Simulation summary

| formula | system | functional | result |
|---|---|---|---|
| monoclinic HfO₂ | Rh-on-Hf substitution (RhHf), charge +1, spin 1, about C1 symmetry, nucleus: Hf with 7 O at 2.02 to 2.30 Å, 3.45 Å from the atom with the most spin | DD-PBE0 on HSE06 geometries | net spin within the atom's Voronoi cell 0.001 electrons |
| low-cristobalite SiO₂(101) with 4.9 single silanol groups per square nanometre | reaction O-H* + MnCp2 → O-Mn(C5H5)* + CpH (first ligand exchange), surface cell area 1.63 nm² | r2SCAN+rVV10 | d(H–C) at the TS (bond formed) 1.38 angstrom; d(Mn–O) at the TS (bond formed) 2.07 angstrom; d(O–H) at the TS (bond cleaved) 1.27 angstrom; TS bond length r(Mn–C), shortest of 5 bonds broken in the reaction 2.35 angstrom; TS bond length r(Mn–C), longest of 5 bonds broken in the reaction 3.12 angstrom; lower bound on the imaginary frequency of the transition state 1059 cm⁻¹ |